## tetragonal BaRu2P2 (I4/mmm), r2SCAN-relaxed structure
r2SCAN+SOC results
mean Fermi velocity: 5.31 ×10⁵ m/s

## B2 PdIn, r2SCAN-relaxed structure
r2SCAN+SOC results
mean Fermi velocity: 11.8 ×10⁵ m/s

## HfCu2P2 (P-3m1), r2SCAN structure
r2SCAN meta-GGA results
mean Fermi velocity: 6.39 ×10⁵ m/s

## B2 rhodium aluminide (Pm-3m), r2SCAN-relaxed structure
HSE06 hybrid DFT results
mean Fermi velocity: 9.98 ×10⁵ m/s

## cubic CuZr2S4 (Fd-3m), r2SCAN-relaxed structure
DFT (PBEsol) results
mean Fermi velocity: 4.52 ×10⁵ m/s

## BaAg2 (P6/mmm), r2SCAN structure
DFT (PBEsol) results
mean Fermi velocity: 7.46 ×10⁵ m/s

## hexagonal ScAuGe (P63mc), r2SCAN-relaxed structure
r2SCAN+SOC results
remark: its Fermi surface is small, so slight doping could change this greatly
mean Fermi velocity: 4.13 ×10⁵ m/s

## AlB2-type yttrium diboride (P6/mmm), r2SCAN-relaxed structure
r2SCAN+SOC results
mean Fermi velocity: 6.76 ×10⁵ m/s

## D0a NbNi3, r2SCAN-relaxed structure, a < c < b
DFT (PBEsol) results
mean Fermi velocity: 3.19 ×10⁵ m/s

## ScPdZn (Cmcm), r2SCAN structure, axes a < c < b
HSE06 hybrid DFT results
mean Fermi velocity: 7.08 ×10⁵ m/s

## Y3Ru (Pnma), r2SCAN structure, axes c < a < b
HSE06 hybrid DFT results
mean Fermi velocity: 2.89 ×10⁵ m/s

## hexagonal LaZn5 (P6/mmm), r2SCAN-relaxed structure
r2SCAN+SOC results
mean Fermi velocity: 6.54 ×10⁵ m/s

## cubic Y6Pt13Ga4 (Im-3m), r2SCAN-relaxed structure
DFT (PBEsol) results
mean Fermi velocity: 4.42 ×10⁵ m/s

## orthorhombic Li4Sr3Sb4 (Immm), r²SCAN geometry, a < b < c setting
DFT (PBEsol) results
remark: without dispersion, so weakly bound layers or chains may lie too far apart
mean Fermi velocity: 3.93 ×10⁵ m/s

## trigonal YAl2Ge2 (P-3m1), r2SCAN-relaxed structure
LAK results
mean Fermi velocity: 8.30 ×10⁵ m/s

## La3Cu4P4O2 (I4/mmm), r2SCAN structure
DFT (PBEsol) results
mean Fermi velocity: 4.72 ×10⁵ m/s